Ir(111), with a quarter layer of O in fcc hollows (2×2), I atom (in HfI3; bonded to Hf) of reacted HfI4 (split into HfI3 (on Ir and O) and I (on Ir)), coverage 0.98 per nm² by RPBE ΔSCF on r2SCAN+rVV10 geometries (remark: its lab check passed, but had no case like this; other products may be lower; a charge-transfer final state, so the main line may lie higher) -> I 3d5/2 core-level binding energy relative to E_F (calibrated against one experimental peak) 618.90 eV
bare W(110), reaction Ru(EtCp)2 → C14H17Ru* + H* (by C-H scission; Ru(EtCp)2 = bis(ethylcyclopentadienyl)ruthenium) at a full inhibitor layer of acetylacetone (enol) (bound by Hacac → C5H7O2* + ½ H2; 2.7 per nm²), 1.48 nm² cell by r2SCAN+rVV10 (remark: not checked against measurements) -> reaction energy to the adsorbed products, relative to the separated reactants 0.58 eV
nitrogen-decorated oxygen vacancy close to the a-Al2O3/bixbyite-In2O3(001) interface, 0.0 Å into the bixbyite In2O3 from interface 1 by HSE06 (remark: one site in one model; a metastable level; includes a wider rearrangement of the stack; this method missed its lab check) -> thermodynamic charge transition level ε(+2/+1) above the valence-band maximum of bixbyite In2O3 1.84 eV, thermodynamic charge transition level ε(+1/0) above the valence-band maximum of bixbyite In2O3 1.26 eV
the reaction CH3CH(CH3)OH* → CH3CH(CH2)OH* + H* on Ni(111) by harmonic transition-state theory on rev-vdW-DF2 (remark: this method missed its lab check on barriers) -> log10 of the forward rate constant in s⁻¹ at 200 °C 4.9, log10 of the forward rate constant in s⁻¹ at 300 °C 6.1, log10 of the forward rate constant in s⁻¹ at 400 °C 7.0, log10 of the backward rate constant in site⁻¹ s⁻¹ at 300 °C and unit coverages 7.3, log10 of the reaction probability per gas-surface collision at 300 °C -4.6